Relaxed structures from a DFT study of F on S's site in Zn4SeS3 (P-43m)

They can include metastable forms and reference structures, such as a clean host or a free molecule. Learned potentials proposed many of the starting structures, and made any amorphous part.

A periodic cell (FS17Se6Zn24, charge +1), relaxed in r2SCAN:
48
Lattice="-5.4591 -5.4591 5.4591 -5.4591 5.4591 5.4591 -5.4591 0 -10.9182" pbc="T T T"
Zn -7.167 1.108 -6.581
S -8.146 -2.716 -5.474
Se -10.898 -0.024 -5.458
Se -5.395 0.012 -5.496
Se -10.908 -5.383 -5.381
S -8.227 2.749 -5.449
Zn -6.789 -1.402 -4.075
Zn -12.303 4.055 -4.07
Zn -9.409 -4.019 -4.026
Zn -9.538 1.398 -4.021
F -10.28 -2.729 -2.759
S -8.153 -0.006 -2.779
S -5.47 2.708 -2.756
S -13.679 0.019 -2.693
S -2.726 -0.009 -2.743
S -10.922 2.731 -2.734
Zn -9.405 -1.458 -1.464
Zn -4.042 -1.426 -1.419
Zn -12.28 1.396 -1.391
Zn -6.858 1.388 -1.405
Zn -9.486 4.037 -1.438
Se -10.889 -0.098 -0.101
S -8.145 -2.761 -0.021
Se -5.447 -0.021 -0.027
S -8.19 2.712 -0.017
Zn -9.525 1.345 1.341
Zn -9.489 -4.034 1.402
Zn -12.285 -1.395 1.385
Zn -6.852 -1.393 1.378
Zn -4.114 1.407 1.397
Zn -6.867 4.05 1.38
S -5.48 -2.745 2.716
S -13.607 -0.011 2.725
S -8.185 -0.011 2.714
S -2.776 -0.025 2.704
S -10.886 2.698 2.694
S -5.469 2.742 2.741
Zn -6.849 -4.09 4.042
Zn -4.084 -1.469 4.044
Zn -9.546 -1.413 4.004
Zn -6.863 1.393 4.046
Zn -12.264 1.378 4.051
Zn -4.124 4.09 4.089
S -8.221 -2.766 5.429
Se -10.895 -0.032 5.453
S -8.174 2.718 5.465
Zn -7.181 -1.132 6.583
Zn -9.543 1.413 6.842

A periodic cell (FS17Se6Zn24, charge -1), relaxed in r2SCAN with forces of up to 0.13 eV/Å left:
48
Lattice="-5.4591 -5.4591 5.4591 -5.4591 5.4591 5.4591 -5.4591 0 -10.9182" pbc="T T T"
Zn -6.961 1.857 -7.34
Se -5.546 0.199 -5.7
S -8.112 -2.712 -5.531
S -8.284 2.706 -5.463
Se -10.969 -5.373 -5.359
Se -11.07 -0.209 -5.246
Zn -6.788 -1.295 -4.208
Zn -9.306 -4.088 -4.113
Zn -4.083 1.343 -4.142
Zn -9.591 1.35 -4.106
Zn -12.397 -1.872 -3.594
F -9.764 -2.733 -2.755
S -2.754 -0.028 -2.754
S -8.114 0.052 -2.805
S -10.933 2.729 -2.752
Zn -12.321 1.366 -1.473
Zn -6.835 -4.066 -1.449
Zn -9.274 -1.372 -1.403
Zn -4.081 -1.426 -1.416
Zn -6.848 1.448 -1.439
Zn -9.567 4.102 -1.418
Se -10.888 -0.087 -0.108
S -8.112 -2.766 0.026
Se -5.5 -0.009 -0.025
S -8.213 2.739 -0.032
Zn -12.317 -1.485 1.311
Zn -9.531 1.358 1.343
Zn -6.842 -1.409 1.435
Zn -4.092 1.379 1.406
Zn -6.862 4.014 1.417
Zn -1.47 -1.379 1.454
S -10.923 2.741 2.642
S -10.893 -2.745 2.668
S -13.566 -0.075 2.7
S -8.201 -0.004 2.726
S -5.496 -2.752 2.767
S -2.834 -0.038 2.764
S -5.496 2.689 2.799
Zn -9.537 -1.417 4.04
Zn -6.938 -4.05 4.079
Zn -4.144 -1.387 4.134
Zn -4.132 4.113 4.133
Zn -6.848 1.295 4.17
S -8.274 -2.748 5.44
Se -10.933 -0.014 5.457
S -8.207 2.721 5.467
Zn -9.541 1.4 6.884
S -8.267 0 8.213

A periodic cell (FS17Se6Zn24, atomic moments summing to 0.5 μB), relaxed in r2SCAN:
48
Lattice="-5.4591 -5.4591 5.4591 -5.4591 5.4591 5.4591 -5.4591 0 -10.9182" pbc="T T T"
Zn -6.996 1.626 -7.104
Zn -9.57 -1.408 -6.805
Se -5.508 0.16 -5.663
S -8.115 -2.711 -5.501
S -8.259 2.733 -5.456
Se -10.945 -5.376 -5.357
Se -11.014 -0.174 -5.296
Zn -6.776 -1.315 -4.174
Zn -9.348 -4.051 -4.079
Zn -9.57 1.353 -4.086
Zn -12.456 -1.642 -3.825
F -10.096 -2.729 -2.76
S -8.132 0.02 -2.801
S -2.748 -0.007 -2.749
S -10.919 2.731 -2.75
Zn -9.334 -1.411 -1.44
Zn -4.062 -1.422 -1.418
Zn -12.293 1.377 -1.439
Zn -6.853 1.414 -1.422
Zn -9.534 4.095 -1.431
Se -10.886 -0.098 -0.106
S -8.134 -2.773 -0.008
Se -5.487 -0.027 -0.023
S -8.204 2.738 -0.032
Zn -9.535 -4.088 1.34
Zn -9.527 1.358 1.337
Zn -12.296 -1.448 1.354
Zn -6.856 -1.416 1.406
Zn -1.436 -1.392 1.427
Zn -4.124 1.381 1.398
Zn -6.869 4.032 1.412
S -10.898 -2.746 2.7
S -5.477 -2.744 2.744
S -13.58 -0.032 2.704
S -8.194 -0.006 2.717
S -2.816 -0.025 2.731
S -10.907 2.735 2.653
S -5.494 2.702 2.789
Zn -9.523 -1.407 4.048
Zn -12.269 1.387 4.023
Zn -6.887 -4.07 4.064
Zn -6.849 1.305 4.138
Zn -4.137 4.107 4.122
S -8.248 -2.774 5.451
Se -10.915 -0.023 5.463
S -8.186 2.719 5.46
Zn -9.527 1.402 6.861
S -8.245 0.001 8.229

A periodic cell (FS17Se6Zn24, charge +1), relaxed in r2SCAN with forces of up to 0.11 eV/Å left:
48
Lattice="-5.4591 -5.4591 5.4591 -5.4591 5.4591 5.4591 -5.4591 0 -10.9182" pbc="T T T"
Zn -6.862 -1.404 -9.512
S -8.122 0.064 -8.191
Zn -6.791 1.48 -6.852
S -8.142 -2.7 -5.513
Se -10.89 -0.032 -5.473
Se -5.451 0.015 -5.487
S -8.191 2.731 -5.471
Zn -9.187 -4.328 -4.345
Zn -6.825 -1.384 -4.059
Zn -9.501 1.381 -4.065
S -10.893 2.731 -2.765
S -5.48 2.677 -2.752
S -8.245 -0.076 -2.736
S -2.702 -0.005 -2.734
F -10.949 -2.714 -2.269
Zn -12.263 1.403 -1.45
Zn -6.818 -4.042 -1.401
Zn -9.562 -1.461 -1.368
Zn -4.04 -1.407 -1.415
Zn -6.887 1.349 -1.411
Zn -9.531 4.04 -1.391
S -8.196 -2.759 -0.018
Se -10.934 -0.022 -0.022
Se -5.448 -0.018 -0.019
S -8.192 2.706 -0.019
Zn -9.502 -4.089 1.398
Zn -12.302 -1.43 1.397
Zn -6.877 -1.387 1.362
Zn -9.512 1.379 1.385
Zn -4.072 1.379 1.4
Zn -6.863 4.046 1.377
S -5.453 -2.698 2.696
S -8.192 -0.015 2.725
S -10.9 2.726 2.707
S -5.466 2.715 2.713
S -13.617 -0.02 2.755
Zn -6.834 -4.03 4.009
Zn -9.563 -1.418 4.007
Zn -4.03 -1.382 3.993
Zn -6.86 1.392 4.045
Zn -4.098 4.027 4.053
S -8.215 -2.758 5.422
Se -10.909 -0.019 5.448
Se -5.478 -5.439 5.456
S -8.174 2.726 5.456
Zn -7.146 -1.158 6.605
Zn -9.544 1.421 6.828
S -8.225 0.015 8.206

A periodic cell (FS17Se6Zn24, charge +1), relaxed in r2SCAN:
48
Lattice="-5.4591 -5.4591 5.4591 -5.4591 5.4591 5.4591 -5.4591 0 -10.9182" pbc="T T T"
Zn -6.857 1.364 -6.964
Se -10.906 -0.066 -5.453
Se -5.462 0.017 -5.538
S -8.171 2.701 -5.54
S -8.24 -2.759 -5.431
Zn -6.84 -1.411 -4.126
Zn -9.542 1.418 -4.101
Zn -9.62 -4.08 -4.045
F -11.094 -3.115 -2.915
S -8.169 0.016 -2.801
S -2.76 -0.019 -2.772
S -10.939 2.72 -2.756
Zn -4.063 -1.425 -1.423
Zn -12.341 1.411 -1.419
Zn -6.841 1.411 -1.427
Zn -9.521 4.033 -1.424
Zn -9.201 -1.126 -1.149
S -8.167 -2.779 -0.012
Se -10.953 -0.021 -0.031
Se -5.484 -0.036 -0.036
Se -0.041 -0.018 -0.014
S -8.205 2.696 -0.031
Zn -9.56 -4.073 1.384
Zn -12.368 -1.418 1.367
Zn -6.84 -1.426 1.408
Zn -9.522 1.383 1.392
Zn -4.12 1.366 1.385
Zn -6.885 4.029 1.376
S -5.46 -2.769 2.718
S -10.945 -2.724 2.685
S -13.69 0.009 2.701
S -8.193 -0.029 2.71
S -2.755 -0.022 2.689
S -10.925 2.725 2.686
S -5.49 2.701 2.721
Zn -6.885 -4.098 4.013
Zn -9.55 -1.411 4.02
Zn -4.054 -1.439 4.032
Zn -12.297 1.371 4.004
Zn -4.101 4.035 4.049
Zn -6.867 1.356 4.056
S -8.236 -2.789 5.423
Se -10.938 -0.037 5.435
S -8.21 2.684 5.434
Zn -7.046 -1.324 6.69
Zn -9.542 1.364 6.825
Zn -6.899 4.026 6.823
S -8.2 -0.034 8.191

A periodic cell (FS17Se6Zn24, atomic moments summing to 0.5 μB), relaxed in r2SCAN with forces of up to 0.21 eV/Å left:
48
Lattice="-5.4591 -5.4591 5.4591 -5.4591 5.4591 5.4591 -5.4591 0 -10.9182" pbc="T T T"
Zn -6.89 -1.416 -9.484
Zn -6.939 1.622 -7.107
Zn -9.569 -1.421 -6.8
Zn -9.588 4.074 -6.784
Se -5.504 0.124 -5.644
S -8.132 -2.735 -5.48
S -8.241 2.705 -5.45
Se -10.946 -5.402 -5.358
Se -11.023 -0.193 -5.292
Zn -6.779 -1.345 -4.158
Zn -9.364 -4.086 -4.062
Zn -9.567 1.333 -4.086
Zn -12.46 -1.662 -3.821
S -8.141 -0.01 -2.791
S -5.44 2.692 -2.755
F -10.175 -2.804 -2.711
S -2.739 -0.021 -2.745
S -10.916 2.704 -2.736
Zn -9.355 -1.438 -1.433
Zn -4.055 -1.434 -1.414
Zn -12.304 1.356 -1.424
Zn -6.849 1.385 -1.418
Zn -9.527 4.057 -1.409
Se -10.888 -0.116 -0.094
S -8.133 -2.789 -0.004
Se -5.475 -0.043 -0.015
S -8.195 2.704 -0.02
Zn -9.531 -4.108 1.346
Zn -9.519 1.334 1.347
Zn -12.3 -1.462 1.366
Zn -6.854 -1.427 1.41
Zn -4.112 1.359 1.419
Zn -6.865 4.011 1.419
S -13.584 -0.054 2.725
S -8.19 -0.026 2.728
S -2.793 -0.04 2.747
S -10.9 2.714 2.664
S -5.476 -2.757 2.75
S -5.49 2.684 2.796
Zn -9.524 -1.426 4.049
Zn -12.261 1.368 4.034
Zn -6.885 -4.08 4.07
Zn -6.854 1.297 4.145
S -8.253 -2.794 5.455
Se -10.911 -0.046 5.473
S -8.192 2.7 5.47
Zn -9.531 1.381 6.873
S -8.248 -0.021 8.238

A periodic cell (FS17Se6Zn24, atomic moments summing to 0.5 μB), relaxed in r2SCAN with forces of up to 0.24 eV/Å left:
48
Lattice="-5.4591 -5.4591 5.4591 -5.4591 5.4591 5.4591 -5.4591 0 -10.9182" pbc="T T T"
S -8.198 -0.025 -8.145
Zn -9.496 -1.454 -6.794
Zn -6.962 1.404 -6.799
Zn -9.563 4.108 -6.717
S -8.078 -2.744 -5.457
Se -5.391 0.054 -5.528
S -8.222 2.719 -5.382
Se -10.916 -0.117 -5.337
Se -10.836 -5.335 -5.24
Zn -6.751 -1.378 -4.093
Zn -9.5 1.342 -3.992
Zn -12.268 4.06 -4.007
Zn -9.317 -3.888 -3.824
S -8.142 -0.071 -2.737
S -2.679 -0.034 -2.681
S -10.888 2.693 -2.688
S -5.413 2.669 -2.705
S -13.683 0.002 -2.633
F -11.579 -2.6 -2.507
Zn -9.497 -1.745 -1.684
Zn -4.018 -1.455 -1.38
Zn -6.843 1.338 -1.385
Zn -9.456 4.024 -1.394
Zn -12.231 1.316 -1.34
Se -10.793 -0.2 -0.118
S -8.139 -2.781 0
Se -5.434 -0.057 0.024
S -8.152 2.683 0.025
Zn -9.446 -4.088 1.423
Zn -12.228 -1.437 1.392
Zn -6.85 -1.437 1.423
Zn -9.501 1.286 1.351
Zn -6.823 4.013 1.442
Zn -4.093 1.367 1.46
S -10.856 2.677 2.703
S -5.455 -2.756 2.787
S -13.533 -0.066 2.764
S -8.171 -0.046 2.766
S -5.445 2.71 2.836
Zn -6.808 -4.114 4.144
Zn -9.502 -1.445 4.092
Zn -6.833 1.319 4.133
Zn -12.24 1.362 4.089
S -8.193 -2.792 5.518
Se -10.861 -0.041 5.517
S -8.138 2.704 5.513
Zn -7.009 -1.404 6.927
Zn -9.5 1.403 6.914

A periodic cell (FS17Se6Zn24, charge -1), relaxed in r2SCAN with forces of up to 0.22 eV/Å left:
48
Lattice="-5.4591 -5.4591 5.4591 -5.4591 5.4591 5.4591 -5.4591 0 -10.9182" pbc="T T T"
Zn -7.048 1.37 -6.871
Zn -9.506 -1.494 -6.84
Se -5.392 0.075 -5.64
S -8.07 -2.757 -5.534
Se -10.938 -0.112 -5.412
S -8.255 2.732 -5.449
Se -10.829 -5.283 -5.284
Zn -6.779 -1.34 -4.204
Zn -9.511 1.354 -4.052
Zn -12.267 4.09 -4.102
Zn -9.378 -3.641 -3.666
S -8.105 -0.009 -2.824
S -2.687 -0.032 -2.766
S -10.895 2.721 -2.77
F -12.03 -2.651 -2.684
Zn -9.448 -1.932 -1.952
Zn -4.05 -1.453 -1.488
Zn -6.831 1.378 -1.488
Zn -9.429 4.068 -1.524
Zn -12.23 1.325 -1.419
Zn -15.036 -1.304 -1.313
Se -10.765 -0.227 -0.278
Se -5.427 -0.025 -0.062
S -8.16 2.704 -0.067
S -8.089 -2.766 -0.044
Zn -9.53 1.271 1.224
Zn -9.431 -4.071 1.316
Zn -12.21 -1.405 1.264
Zn -6.838 -1.413 1.348
Zn -4.083 1.388 1.384
Zn -6.826 4.021 1.354
S -10.864 -2.771 2.639
S -13.51 -0.057 2.632
S -10.869 2.685 2.584
S -5.476 -2.745 2.717
S -2.796 -0.065 2.693
S -8.17 -0.011 2.677
S -5.446 2.732 2.76
Zn -9.526 -1.419 3.974
Zn -12.262 1.37 3.986
Zn -6.811 -4.124 4.08
Zn -6.836 1.339 4.059
S -8.246 -2.778 5.377
Se -10.869 -0.022 5.422
S -8.157 2.73 5.421
Zn -7.088 -1.384 6.812
Zn -9.527 1.436 6.826
S -8.262 0.05 8.192

A periodic cell (FS35Se12Zn48, charge +1), relaxed in r2SCAN:
96
Lattice="5.4591 10.9182 5.4591 5.4591 5.4591 -10.9182 -5.4591 10.9182 -5.4591" pbc="T T T"
S 2.731 10.911 -13.638
S 2.748 16.38 -13.62
Zn 1.401 14.964 -12.343
S 2.724 13.649 -10.921
Se 0.024 16.38 -10.922
S 2.75 19.076 -10.923
Se 5.478 5.535 -10.828
Zn 3.765 9.796 -9.782
Zn 6.881 12.331 -9.494
Zn 1.362 12.355 -9.523
Zn -1.404 14.97 -9.518
Zn 4.064 14.977 -9.53
Zn 1.413 17.787 -9.502
Zn 4.056 20.433 -9.529
Zn 6.865 23.233 -9.508
F 6.068 8.193 -8.197
S -2.734 10.924 -8.159
S 2.697 10.946 -8.155
S -0.006 13.666 -8.174
S 5.469 13.655 -8.19
S 2.732 16.37 -8.198
S 0.012 19.099 -8.179
S 5.45 19.097 -8.197
S 2.724 21.832 -8.202
S 5.455 24.561 -8.184
Zn 1.338 9.525 -6.859
Zn 6.957 9.466 -6.917
Zn 6.866 14.99 -6.858
Zn 4.041 17.779 -6.866
Zn 1.403 20.448 -6.851
Zn 6.817 20.44 -6.878
Zn 4.04 23.231 -6.869
Zn -1.399 12.327 -6.847
Zn 4.099 12.33 -6.842
Zn 1.421 14.981 -6.849
Zn 3.747 6.584 -6.579
S 2.728 2.732 -5.46
Se 5.484 10.83 -5.542
S 2.741 13.634 -5.462
S 8.191 13.647 -5.463
S -2.712 13.678 -5.455
Se 0.034 16.391 -5.454
Se 5.445 16.376 -5.468
S 2.726 19.11 -5.459
S 8.155 19.081 -5.462
Se 5.446 21.843 -5.455
S -2.731 8.197 -5.438
S 2.695 8.222 -5.44
Se -0.008 10.938 -5.442
Zn -1.401 9.53 -4.056
Zn 6.857 12.275 -4.108
Zn -1.348 14.984 -4.066
Zn 4.054 14.975 -4.062
Zn 9.536 14.954 -4.074
Zn 4.032 20.446 -4.062
Zn 1.363 6.858 -4.024
Zn 4.102 9.52 -4.045
Zn 1.416 12.316 -4.049
Zn -3.966 12.364 -4.011
Zn 1.408 17.793 -4.037
Zn 6.8 17.773 -4.043
S 5.452 13.608 -2.767
S 8.152 16.347 -2.752
S 2.737 5.466 -2.729
S -0.003 8.208 -2.71
S 2.749 10.906 -2.738
S 0.017 13.641 -2.721
S -2.689 16.381 -2.743
S 2.732 16.374 -2.728
S 0.019 19.131 -2.695
S 5.427 19.111 -2.721
Zn 1.409 4.04 -1.426
Zn -1.404 6.867 -1.41
Zn 4.075 6.854 -1.378
Zn 1.436 9.513 -1.386
Zn -1.354 12.3 -1.382
Zn 4.067 12.301 -1.394
Zn 6.812 14.921 -1.403
Zn 1.409 14.98 -1.393
Zn -1.371 17.782 -1.384
Zn 4.033 17.77 -1.383
Zn 1.39 20.469 -1.344
Se 0.032 5.462 0.002
S 2.752 8.186 0.021
Se 0.034 10.902 0.015
Se 5.471 10.922 0.015
S 2.735 13.637 -0.005
Se 0.011 16.373 0.01
Se 5.458 16.373 0.002
Zn 4.08 9.525 1.418
Zn 1.417 12.316 1.412
Zn 6.873 12.314 1.413
Zn 4.047 14.968 1.39
S 2.75 10.927 2.748
S 5.46 13.648 2.726
Zn 4.091 12.313 4.064

A periodic cell (FS35Se12Zn48, charge -1), relaxed in r2SCAN:
96
Lattice="5.4591 10.9182 5.4591 5.4591 5.4591 -10.9182 -5.4591 10.9182 -5.4591" pbc="T T T"
F 1.204 19.135 -13.659
S 2.74 10.925 -13.623
S 0.006 13.67 -13.648
Zn 1.357 15.042 -12.286
Zn 4.087 12.222 -12.189
Se -0.11 16.581 -11.124
Se -0.002 10.942 -10.924
S 2.716 13.671 -10.928
S 2.803 19.096 -10.864
Se 5.493 5.548 -10.831
Se 5.368 10.741 -10.716
Zn -1.383 15.116 -9.631
Zn 1.345 17.749 -9.591
Zn 1.4 12.348 -9.52
Zn 6.825 12.276 -9.547
Zn 4.058 14.975 -9.532
Zn 4.098 20.455 -9.495
Zn 6.884 23.254 -9.492
Zn 4.012 9.061 -9.044
S -0.015 13.738 -8.264
S 0.009 8.201 -8.193
S -2.717 10.949 -8.186
S 2.681 10.958 -8.188
S 5.462 13.649 -8.201
S 2.711 16.39 -8.232
S 5.472 19.108 -8.183
S 2.734 21.854 -8.196
Zn 4.002 7.336 -7.328
Zn 4.047 12.301 -6.897
Zn -1.355 12.379 -6.919
Zn 1.406 14.981 -6.886
Zn 6.856 14.982 -6.874
Zn 4.037 17.78 -6.888
Zn 1.395 20.444 -6.876
Zn 4.059 23.267 -6.861
Zn 1.4 9.559 -6.837
Zn 7.09 9.568 -6.84
Zn 9.515 17.812 -6.819
Zn 6.864 20.439 -6.839
S 2.728 2.757 -5.468
Se 0.002 5.458 -5.454
Se -0.038 10.94 -5.457
Se 5.489 10.862 -5.545
S 2.726 13.641 -5.476
S -2.653 13.702 -5.516
S 8.204 13.672 -5.465
Se 0.039 16.408 -5.47
Se 5.422 16.366 -5.49
S 2.741 19.132 -5.469
S 8.151 19.101 -5.472
S -2.708 8.206 -5.442
S 2.684 8.208 -5.438
Zn 4.056 9.504 -4.099
Zn -3.827 12.309 -4.088
Zn 1.397 12.31 -4.075
Zn 6.859 12.297 -4.111
Zn -1.354 15.002 -4.068
Zn 4.045 14.969 -4.074
Zn 1.425 17.802 -4.052
Zn 6.846 17.751 -4.093
Zn 4.075 20.457 -4.053
Zn 1.415 6.863 -4.05
Zn -1.347 9.476 -4.015
Zn 9.509 15.018 -4.032
S 5.464 8.197 -2.75
S 5.449 13.622 -2.765
S 0.005 2.744 -2.716
S 2.722 5.462 -2.715
S -0.001 8.119 -2.664
S -2.653 10.878 -2.694
S 2.736 10.915 -2.746
S 0.025 13.665 -2.72
S 2.747 16.392 -2.726
S 8.138 16.362 -2.743
S -2.631 16.459 -2.75
S 0.056 19.17 -2.713
Zn 4.066 6.864 -1.42
Zn 1.416 9.495 -1.417
Zn -1.359 12.32 -1.38
Zn 4.048 12.317 -1.416
Zn 1.417 15 -1.389
Zn 6.844 14.972 -1.427
Zn -1.341 17.842 -1.394
Zn 4.085 17.798 -1.393
Zn 1.354 4.111 -1.345
Zn 1.424 20.509 -1.336
S 2.733 8.171 0.003
Se 0.042 10.907 0.008
Se 5.463 10.932 -0.005
S 2.741 13.654 0.006
Se 0.023 16.406 0.014
Zn 4.063 9.517 1.392
Zn 1.421 12.318 1.416
Zn 6.864 12.346 1.402
Zn 4.063 14.992 1.414
S 2.761 10.922 2.744

A periodic cell (FS35Se12Zn48, atomic moments summing to 0.5 μB), relaxed in r2SCAN:
96
Lattice="5.4591 10.9182 5.4591 5.4591 5.4591 -10.9182 -5.4591 10.9182 -5.4591" pbc="T T T"
Se 0.037 16.464 -16.278
S 2.745 10.922 -13.621
S 0.005 13.668 -13.639
Zn 1.376 15.024 -12.295
Zn 4.083 12.248 -12.213
Se -0.075 16.544 -11.07
Se 0.002 10.935 -10.915
S 2.723 13.667 -10.916
S 2.787 19.088 -10.893
Se 5.391 10.772 -10.752
Zn -1.385 15.074 -9.591
Zn 1.369 17.776 -9.557
Zn 1.4 12.341 -9.515
Zn 6.846 12.279 -9.528
Zn 4.07 14.983 -9.524
Zn 4.088 20.452 -9.504
Zn 6.876 23.248 -9.492
Zn 3.952 9.292 -9.27
S -0.011 8.199 -8.181
F 6.291 8.211 -8.192
S -2.721 10.943 -8.172
S 2.691 10.938 -8.155
S 5.468 13.646 -8.2
S -0.006 13.713 -8.232
S 2.714 16.388 -8.223
S 5.475 19.115 -8.179
S 2.731 21.848 -8.193
Zn 3.929 7.086 -7.089
Zn 7.047 9.523 -6.87
Zn 4.079 12.308 -6.874
Zn -1.369 12.364 -6.889
Zn 1.416 14.989 -6.873
Zn 6.857 14.984 -6.869
Zn 4.035 17.787 -6.889
Zn 1.4 20.447 -6.861
Zn 4.056 23.257 -6.858
Zn 1.35 9.555 -6.83
Zn 6.868 20.446 -6.836
S 2.73 2.753 -5.46
Se -0.005 5.464 -5.459
S 2.683 8.223 -5.451
Se 5.495 10.844 -5.541
S 2.731 13.633 -5.483
S -2.67 13.693 -5.475
S 8.207 13.668 -5.468
Se 0.047 16.413 -5.471
Se 5.42 16.37 -5.488
S 2.74 19.125 -5.463
S 8.168 19.073 -5.454
S -2.72 8.21 -5.434
Se -0.034 10.955 -5.432
Zn 4.069 9.51 -4.082
Zn 1.414 12.321 -4.057
Zn 6.865 12.293 -4.112
Zn -1.333 15.001 -4.076
Zn 4.043 14.965 -4.074
Zn 6.805 17.762 -4.079
Zn 4.061 20.459 -4.051
Zn 1.399 6.851 -4.048
Zn -1.364 9.494 -4.02
Zn -3.876 12.341 -4.044
Zn 9.524 14.999 -4.047
Zn 1.419 17.805 -4.046
S 5.461 13.624 -2.767
S -2.654 16.411 -2.754
S 8.137 16.368 -2.762
S 0.007 2.746 -2.717
S 2.725 5.464 -2.719
S 0 8.138 -2.678
S 5.465 8.197 -2.736
S -2.672 10.905 -2.691
S 2.741 10.906 -2.745
S 0.022 13.659 -2.722
S 2.74 16.385 -2.732
S 0.033 19.157 -2.708
Zn 1.38 4.086 -1.363
Zn 4.072 6.861 -1.411
Zn 1.421 9.495 -1.412
Zn -1.344 12.311 -1.38
Zn 4.059 12.314 -1.413
Zn 1.416 14.993 -1.392
Zn 6.835 14.965 -1.409
Zn -1.359 17.812 -1.4
Zn 4.052 17.79 -1.386
Zn 1.407 20.494 -1.343
S 2.733 8.165 0.006
Se 0.045 10.903 0.011
Se 5.464 10.935 0
S 2.74 13.647 0.002
Se 0.02 16.396 0.011
Zn 4.059 9.516 1.39
Zn 1.421 12.318 1.418
Zn 6.868 12.334 1.412
Zn 4.056 14.982 1.405
S 2.758 10.921 2.746
Zn 4.086 12.324 4.083

A periodic cell (FS17Se6Zn24, charge +1), relaxed in r2SCAN with forces of up to 0.12 eV/Å left:
48
Lattice="-5.4591 -5.4591 5.4591 -5.4591 5.4591 5.4591 -5.4591 0 -10.9182" pbc="T T T"
Zn -7.222 1.12 -6.592
S -8.177 -2.676 -5.511
Se -5.425 0.05 -5.526
S -8.234 2.784 -5.461
Zn -9.447 -4.014 -4.146
Zn -12.252 -1.384 -4.097
Zn -6.803 -1.38 -4.104
Zn -9.552 1.414 -4.07
F -10.64 -2.417 -3.015
S -8.169 0.017 -2.808
S -2.736 0.02 -2.776
S -10.934 2.741 -2.757
S -13.602 -0.035 -2.749
Zn -9.492 -1.381 -1.52
Zn -4.054 -1.398 -1.451
Zn -9.515 4.065 -1.467
Zn -6.826 -4.048 -1.434
Zn -12.322 1.409 -1.425
Zn -6.85 1.407 -1.431
S -8.221 -2.729 -0.099
Se -10.925 -0.051 -0.099
S -8.197 2.742 -0.06
Se -5.448 0.004 -0.048
Zn -6.871 -1.395 1.321
Zn -9.511 1.373 1.318
Zn -6.871 4.078 1.35
Zn -9.512 -4.008 1.381
Zn -12.299 -1.371 1.389
Zn -4.1 1.445 1.359
S -5.477 -2.755 2.653
S -10.914 -2.705 2.71
S -8.181 -0.004 2.676
S -2.772 -0.008 2.661
S -13.663 0.056 2.69
S -10.899 2.717 2.662
S -5.48 2.76 2.708
Zn -6.876 -4.05 4.01
Zn -9.485 -1.39 4.041
Zn -4.113 -1.431 3.977
Zn -6.877 1.402 4.016
Se -10.905 -0.005 5.419
Se -5.44 0 5.414
S -8.187 2.735 5.426
Se -5.471 -5.389 5.471
S -8.145 -2.724 5.471
Zn -9.49 1.371 6.819
Zn -6.85 4.055 6.815
Zn -9.562 -1.352 9.482

A periodic cell (FS17Se6Zn24, charge +1), relaxed in r2SCAN:
48
Lattice="-5.4591 -5.4591 5.4591 -5.4591 5.4591 5.4591 -5.4591 0 -10.9182" pbc="T T T"
Zn -6.961 1.444 -6.891
S -8.139 -2.707 -5.475
Se -5.467 0.078 -5.539
Se -10.958 -0.093 -5.365
S -8.234 2.741 -5.443
Zn -9.208 -4.339 -4.333
Zn -6.788 -1.372 -4.09
Zn -9.559 1.393 -4.066
S -8.149 0.016 -2.767
F -11.544 -2.731 -2.699
S -13.686 -0.013 -2.684
S -2.739 -0.015 -2.718
S -10.919 2.737 -2.734
S -5.439 2.714 -2.715
Zn -6.804 -4.052 -1.402
Zn -4.052 -1.416 -1.381
Zn -12.301 1.397 -1.45
Zn -6.839 1.421 -1.382
Zn -9.536 4.046 -1.383
Zn -9.195 -1.135 -1.125
S -8.154 -2.773 0.029
Se -10.946 -0.017 0.003
Se -5.478 -0.023 0
Se -0.063 0.012 0.036
S -8.197 2.727 0.007
Zn -9.529 -4.09 1.422
Zn -12.297 -1.471 1.417
Zn -6.835 -1.41 1.449
Zn -1.444 -1.417 1.438
Zn -9.504 1.389 1.414
Zn -4.105 1.383 1.406
Zn -6.868 4.04 1.426
S -8.194 -0.022 2.75
S -2.776 -0.01 2.745
S -10.9 2.736 2.712
S -5.46 -2.747 2.754
S -13.607 -0.03 2.76
S -5.488 2.692 2.765
Zn -6.893 -4.038 4.053
Zn -9.531 -1.394 4.085
Zn -4.095 -1.402 4.077
Zn -6.859 1.346 4.111
Zn -4.128 4.054 4.074
S -8.226 -2.756 5.475
Se -10.927 -0.008 5.485
S -8.191 2.708 5.479
Zn -6.968 -1.463 6.929
Zn -9.52 1.391 6.872

A periodic cell (FS17Se6Zn24, charge +1), relaxed in HSE06 with forces of up to 0.11 eV/Å left:
48
Lattice="-5.4591 -5.4591 5.4591 -5.4591 5.4591 5.4591 -5.4591 0 -10.9182" pbc="T T T"
Zn -7.16 1.123 -6.589
S -8.147 -2.717 -5.479
Se -10.884 -0.007 -5.466
Se -5.391 0.012 -5.49
Se -10.91 -5.372 -5.378
S -8.24 2.752 -5.449
Zn -6.789 -1.408 -4.076
Zn -9.412 -4.015 -4.021
Zn -9.533 1.399 -4.01
F -10.3 -2.735 -2.76
S -8.149 -0.017 -2.774
S -5.452 2.711 -2.754
S -2.722 -0.017 -2.737
S -10.924 2.732 -2.727
Zn -9.421 -1.466 -1.475
Zn -6.815 -4.074 -1.407
Zn -4.051 -1.424 -1.422
Zn -12.284 1.389 -1.393
Zn -6.85 1.388 -1.415
Zn -9.476 4.038 -1.443
Se -10.877 -0.089 -0.092
S -8.156 -2.753 -0.021
Se -5.452 -0.009 -0.023
S -8.183 2.709 -0.026
Zn -9.512 1.349 1.343
Zn -9.479 -4.038 1.405
Zn -12.28 -1.407 1.381
Zn -6.855 -1.399 1.375
Zn -4.122 1.411 1.409
Zn -6.873 4.049 1.378
S -5.481 -2.747 2.715
S -13.597 -0.017 2.717
S -8.188 -0.025 2.709
S -2.771 -0.026 2.699
S -10.887 2.69 2.693
S -5.483 2.743 2.747
Zn -6.851 -4.085 4.042
Zn -4.079 -1.469 4.037
Zn -9.538 -1.412 4.016
Zn -6.871 1.386 4.04
Zn -4.135 4.09 4.09
S -8.223 -2.774 5.441
Se -10.898 -0.018 5.457
S -8.174 2.724 5.453
Zn -7.169 -1.138 6.589
Zn -9.536 1.424 6.843
Zn -6.844 4.05 6.845
S -8.23 0.012 8.224
